Crystal  Space group  Functional  Result
La2PI2  P-3m1  r2SCAN+rVV10  ωp 2.68 eV; r.m.s. Fermi speed 5.31 ×10⁵ m/s; ρ0λ product 36.7 ×10⁻¹⁶ Ω m²; minimum plasma frequency 0.47 eV; maximum Drude plasma frequency 3.27 eV; figure of merit ρλ along the optimal transport axis 24.7 ×10⁻¹⁶ Ω m²
monoclinic Cs₃Tl₃CuBr₈  C2/m, No. 12  r2SCAN+rVV10  Cu–Br nearest-neighbor distance 2.45 Å; Tl–Br nearest-neighbor distance 3.25 Å; Cs–Br nearest-neighbor distance 3.48 Å